Computed values

V2WN3 (vanadium tungsten nitride) (P3), +1% equibiaxial strain in (0001) / CHGNet 0.3.0 (machine-learned potential) / strain energy: 2.921 meV atom⁻¹ / half-trace of the in-plane stress tensor (compression negative): 1.699 GPa